Computed values

Crystal & System & Functional & Remark & Result \\
\hline
Si(001) surface with a 2×1 surface unit cell and Cl termination & reaction H(g) + Cl* → HCl(g) (abstraction by a radical) at a surface Ge atom next to Ge, surface cell area 2.36 nm² & RPBE//r2SCAN+rVV10 & r2SCAN+rVV10 missed its lab check on barriers & activation barrier (from the adsorbed state) 0.05 eV; transition-state energy (relative to the separated reactants) 0.13 eV; reverse barrier (from the adsorbed products) 1.38 eV; overall barrier (largest rise from any state to a later one, desorption included) 0.13 eV \\
Si(100)-2×1:Cl, with a single Cl on every dimer atom & reaction B2H6 → B2H5* + H* (opening one of the surface's Si-Si bonds), 1.18 nm² surface unit cell & rev-vdW-DF2//r2SCAN+rVV10 & r2SCAN+rVV10 missed its lab check on barriers & activation barrier (from the adsorbed state) 2.50 eV; transition-state energy (relative to the separated reactants) 2.32 eV \\
hydroxylated (101) surface of α-cristobalite SiO2, 4.9 OH nm⁻², all single silanols & reaction O-H* + SiMe3(NEt2) → O-SiMe3* + HNEt2 (first ligand exchange), surface cell area 1.63 nm² & r2SCAN+rVV10 & this method missed its lab check on barriers; the saddle covers only part of the step & activation barrier (from the adsorbed state) 0.60 eV; transition-state energy (relative to the separated reactants) -0.42 eV; reverse barrier (from the adsorbed products) 1.03 eV; overall barrier (largest rise from any state to a later one, desorption included) 0.60 eV \\
β-Si3N4(0001) terminated with 6.0 NH2 and 6.0 NH groups per nm² & reaction N-SiH3* + NH2 → N-SiH2* + NH3 (hydrogen abstraction by a radical; following N-H* + SiH3(NiPr2) → N-SiH3* + HNiPr2; the grafted Si is bonded to one NH of the surface), 1.50 nm² surface cell & HSE06-D3(BJ)//r2SCAN+rVV10 with a ωB97M-V cluster correction & not checked against measurements & activation barrier (from the adsorbed state) 0.10 eV; transition-state energy (relative to the separated reactants) 0.01 eV; reverse barrier (from the adsorbed products) 1.02 eV; overall barrier (largest rise from any state to a later one, desorption included) 0.16 eV \\
Ge(100)-(2×1), with one OH and one H on each dimer, and every OH on the same side of the row & reaction O-H* + HfCl4 → O-HfCl3* + HCl (first ligand exchange), 1.28 nm² cell & HSE06-D3(BJ)//r2SCAN+rVV10 & r2SCAN+rVV10 missed its lab check on barriers & activation barrier (from the adsorbed state) 0.91 eV; transition-state energy (relative to the separated reactants) -0.86 eV; reverse barrier (from the adsorbed products) 0.08 eV; overall barrier (largest rise from any state to a later one, desorption included) 0.95 eV \\
clean W(110) surface & reaction Mo(NMe2)4 → Mo(NMe2)3* + NMe2* (Mo(NMe2)4 = tetrakis(dimethylamido)molybdenum), 1.13 nm² surface unit cell & optB88-vdW//r2SCAN+rVV10 & r2SCAN+rVV10 missed its lab check on barriers; a higher saddle may lie on the way; a lower, reacted state exists; other bonds change too; the adsorbed molecule has a nearly broken bond & activation barrier (from the adsorbed state) 0.04 eV \\
fluorinated m-HfO2(-111) with 18.3 F/nm² & ligand transfer F* + SiCl2(CH3)2 → Cl* + SiFCl(CH3)2, which hands Cl to a top Hf atom (originally bonded to 5 F and 3 O), surface unit cell of 1.31 nm² & HSE06-D3(BJ)//r2SCAN+rVV10 & r2SCAN+rVV10 missed its lab check on barriers; a lower path may exist; the starting site has a lower form; the surface is metastable, as it has a lower form & activation barrier (from the adsorbed state) 1.43 eV; transition-state energy (relative to the separated reactants) 0.72 eV; reverse barrier (from an intermediate) 0.78 eV \\